{"formula": "reaction CHCCHCHC* → CCHCHC* + CH* on Mo/Si-terminated tetragonal MoSi2(110)", "xc": "optB88-vdW//rev-vdW-DF2", "remark": "the same calculation in rev-vdW-DF2 missed its lab check", "forward activation barrier from the adsorbed reactant [eV]": 1.33}
{"formula": "gas-phase reaction [Ga(NMe2)3]2 → 2 Ga(NMe2)3", "xc": "r2SCAN-D4//PBE0-D3(BJ)", "remark": "not checked against measurements", "ΔH_diss(298 K) [kJ mol⁻¹]": 155.4}
{"formula": "tetragonal (P42/nmc) Hf0.5Zr0.5O2 with Zn on 6.25% of the cation sites and compensating vacancies on 3.12% of the O sites", "case": "stress-free, one quasi-random Hf15Zr15Zn2O62 cell", "xc": "r2SCAN+rVV10", "theoretical density [g/cm^3]": 8.100, "effective polar phonon wavenumber [cm^-1]": 215}
{"formula": "P adsorbed on Al/Rh-terminated RhAl(110)", "case": "1.3 P atoms per nm², energetically preferred site", "xc": "r2SCAN+rVV10 on rescaled rev-vdW-DF2 geometries", "remark": "the same calculation in rev-vdW-DF2 missed its lab check on pure metals", "phosphorus adsorption energy ΔE_ads referenced to PH3(g) − 3/2 H2(g) (negative values are exothermic) [eV]": -0.74}
{"formula": "cyclo-CH2CH2CH2CH2CH2CH2 adsorption structure on Ni(111)", "xc": "RPBE//rev-vdW-DF2", "remark": "the same calculation in rev-vdW-DF2 missed its lab check", "ΔE_ads (negative for stable adsorption) [eV]": 0.37, "formation energy ΔE_f with respect to gaseous CH4 and H2 [eV]": 5.08}
{"formula": "hydroxylated α-Al2O3(0001), with 15.3 bridging OH per nm²", "case": "band of the Mo-F stretch of F bonded to Mo (mixed with the bend of OH bonded to two Al; the lower in wavenumber of 2 such; one mode per cell) at the reacting site after the step O-H* + MoF6 → O-MoF5* + HF, 1.4 nm² cell", "xc": "PBEsol", "remark": "not checked against measurements; the product may have lower forms; less sure, as it couples to atoms that were held", "infrared intensity I_⊥ (per cell, field perpendicular to the surface plane) [km/mol]": 9.3}
{"formula": "B_Al–O_N pair at the 180° (10-10) domain wall in wurtzite AlN", "case": "IDB* zigzag wall, q = +1, defect sites (0.333, 0.667, 0) and (-0.333, 0.333, 0) in the paraelectric reference cell, 93 Å² of wall per defect, wall kept planar as it moves", "xc": "HSE06 on r2SCAN+rVV10 geometries", "remark": "not checked against measurements; uncorrected for its images' field, which can attract the wall", "overall DW propagation barrier across the defect site (easier direction) [eV]": 3.525, "overall energy barrier for the domain wall to pass the defect, harder direction [eV]": 3.655}
{"formula": "Al(Me-amd)I adsorbed on Al/Co-terminated CoAl(110)", "case": "Me-amd: N,N'-dimethylacetamidinate", "xc": "rev-vdW-DF2", "remark": "a bond is so stretched that an adsorbate may be little more than its pieces", "sum of net atomic Bader charges over the adsorbate [e]": 0.60, "adsorption-induced work function shift Δφ for a surface area of 0.91 nm² per adsorbate [eV]": -1.71, "highest harmonic vibrational frequency of the adsorbate [cm^-1]": 3055}
{"formula": "indium gallium zinc oxide", "sg": "P2/m, no. 10", "case": "rhenium-for-gallium substitution, ordered cations, spin moment of 0 μB in the +4 charge state and 1 μB in the +3 charge state", "xc": "HISS", "remark": "an unsure charge correction; such values missed their lab check", "ΔE_rel at q = +4, initial geometry q = +3 [eV]": 1.06, "Huang–Rhys S of the final charge state +4 after a vertical transition at the geometry of charge state +3": 45, "effective phonon energy at charge +4, +4/+3 configuration coordinate [meV]": 19, "ΔE_rel at q = +3, initial geometry q = +4 [eV]": 1.17, "Huang–Rhys S of the final charge state +3 after a vertical transition at the geometry of charge state +4": 44, "effective phonon energy at charge +3, +4/+3 configuration coordinate [meV]": 23}
{"formula": "CaPtIn", "sg": "Pnma, no. 62", "case": "r2SCAN-relaxed structure, b < a < c", "xc": "r2SCAN + SOC + Boltzmann transport with a constant relaxation time", "remark": "the same calculation in r2SCAN missed its lab check on Hall coefficients for a constant mean free path; so anisotropic that a polycrystal's value can lie far from the mean", "weak-field ordinary Hall coefficient at 295 K with the magnetic field along the a axis [×10⁻¹⁰ m³/C]": 6.00, "initial slope dρ_H/dB of the ordinary Hall resistivity for B ∥ b at 295 K (negative if electron-like) [×10⁻¹⁰ m³/C]": -0.339, "low-field ordinary R_H (295 K, H ∥ c) [×10⁻¹⁰ m³/C]": 3.47, "ordinary R_H at 295 K (low-field limit, directional average, negative if electron-like) [×10⁻¹⁰ m³/C]": 3.04}
{"formula": "amorphous mixed oxide of indium, gallium and zinc in the atomic proportions 1:1:4", "case": "Zn atom (bonded to 4 O; 3.71 Å from the defect) at an O vacancy holding one H (charge +1; as H on metal; the missing O was bonded to 4 Zn; nearest metals Zn at 2.1 Å, Zn at 2.3 Å, Zn at 2.4 Å, Zn at 2.6 Å and Zn at 3.3 Å)", "xc": "LAK on r2SCAN geometries", "remark": "such values missed their lab check; a learned potential made the glass; includes a lasting rearrangement of the glass", "zinc-67 quadrupolar coupling C_Q [MHz]": 16.7}
{"formula": "the gas-phase dissociation InBr3(PMe3) → InBr3 + PMe3", "xc": "PBE0-D3(BJ)//ωB97X-D3(BJ)", "remark": "not checked against measurements", "BDE(0 K) [eV]": 1.54}
{"formula": "gaseous GeS2⁻", "case": "doublet, anion of: germanium disulfide", "xc": "ωB97X-D3(BJ)", "zero-point energy E_ZP [eV]": 0.070}
{"formula": "nickel monoaluminide", "sg": "Pm-3m, no. 221", "case": "nitrogen interstitial", "xc": "RPBE + defect scattering theory", "remark": "not checked against measurements", "residual resistivity per atomic percent in the dilute limit [μΩ cm per at.%]": 12.8}
{"formula": "CH3CH(CH2)NC(CH3)O adsorbed on the Co (0001) facet", "xc": "RPBE//rev-vdW-DF2", "remark": "the same calculation in rev-vdW-DF2 missed its lab check", "reaction energy of formation from gaseous CH4, NH3, H2O and H2 [eV]": 6.37}
{"formula": "ZrO2 in the tetragonal P42/nmc structure with Zn replacing 3.12% of the cations, charge-balanced by vacancies on 1.56% of the O sites", "case": "stress-free, Zr31ZnO63 SQS supercell, one configuration", "xc": "HSE06", "remark": "not checked against measurements", "shortest lattice parameter of the pseudocubic cell [Å]": 5.078, "b_pc (a_pc ≤ b_pc ≤ c_pc) [Å]": 5.078, "long-axis lattice parameter of the pseudocubic cell [Å]": 5.194}
{"formula": "surface-hydroxylated m-ZrO2(-111) (4.5 OH_br/nm²)", "case": "I atom (no bond to the surface; accepting 3 H bonds from O) of reacted SiH2I2 (split into SiH2 (on O and Zr), I (on Zr) and I (with no bond to the surface)), adsorbed at a surface density of 0.75 × 10¹⁴ per cm²", "xc": "HSE06 ΔSCF on r2SCAN+rVV10 geometries", "remark": "its lab check passed, but had no case like this; other products may be lower", "iodine 3d5/2 ionisation energy referred to the adsorbate-free surface's vacuum level after calibration against a single measured line [eV]": 622.73}
{"formula": "clean W(110) surface", "case": "(cyclopentadienyl)tris(dimethylamido)hafnium adsorbed on a full inhibitor layer of methanethiol (bound by MeSH → CH3S* + ½ H2; 8.1 per nm²), in-plane cell area 1.48 nm², pressure of the gas 10 Pa", "xc": "transition-state theory on r2SCAN+rVV10", "remark": "not checked against measurements; with estimated vibrations", "log10 of the fractional coverage of physisorbed or chemisorbed intact molecules in equilibrium with the gas at 250 °C, not counting reactions": -8.9}
{"formula": "slab model of the orthorhombic Pca21 Hf0.5Zr0.5O2 (001) surface (free-standing, 6 cation layers)", "case": "polar axis c, Hf and Zr in alternate planes, 1×2 cell, with 2 × (OH⁻ added on the positive face and H⁺ added on the negative face), doped with 1 Sr for Hf and 1 O vacancy per 53 Å² cell, dopants in the middle layers", "xc": "r2SCAN+rVV10", "remark": "not checked against measurements; the doped film is only metastable; sensitive to the arrangement of H; its sign can depend on which middle layer the dopants took", "dopant-induced shift in the vacuum-level step ΔE_vac (P+ surface minus P− surface) [eV]": -0.41}
{"formula": "F occupying the oxygen site in amorphous 1:3:6 In-Ga-Zn oxide", "case": "n-type limit (E_F at the CBM), chemical potentials set by ½F2 and ½O2, original first shell of the O site: Ga at 1.79 Å, Zn at 1.90 and 2.00 Å", "xc": "HSE06", "remark": "a learned potential made the glass; not checked against measurements; one site in one model; a lower form of another sort isn't counted", "defect formation energy, q = +1 [eV]": -0.35}
{"formula": "the reactant complex of the gas-phase protolysis WF6 + (CH3)2NNH2 → W(CH3N(CH3)NH)F5 + HF", "case": "singlet", "xc": "ωB97M-V//ωB97X-D3(BJ)", "remark": "not checked against measurements", "enthalpy relative to the separated reactants at 298 K [kJ mol⁻¹]": -48.8}
{"formula": "the gas-phase dissociative ionization e⁻ + HfCl(OEt) → Hf(OEt) + Cl⁺ + 2 e⁻", "xc": "CCSD(T)//ωB97X-D3(BJ)", "remark": "not checked against measurements; the spin-orbit correction may lower a closed shell slightly too much", "thermodynamic threshold energy at 0 K [eV]": 18.14}
{"formula": "nitrogen–chromium neutral-atom pair in isolation", "case": "spin-polarized (unrestricted), lowest state found", "xc": "scalar-relativistic r2SCAN", "net unpaired electron count at an internuclear distance of 0.1 Å": 1, "net unpaired electron count at an internuclear distance of 0.125 Å": 1, "net unpaired electron count at an internuclear distance of 0.15 Å": 1, "net unpaired electron count at an internuclear distance of 0.2 Å": 1, "net unpaired electron count at an internuclear distance of 0.25 Å": 1, "net unpaired electron count at an internuclear distance of 0.3 Å": 1}
{"formula": "monoclinic P21/c HfO2 doped with 6.25% Si on the cation sites", "case": "epitaxial constraint: polar phase (001), biaxial strain -3%, orientation of lowest energy for this phase, 1 SQS, Hf30Si2O64", "xc": "r2SCAN+rVV10", "mean Born dynamical charge of Si [e]": 4.39, "mean Born dynamical charge of Hf [e]": 5.11, "mean Born dynamical charge of O [e]": -2.53}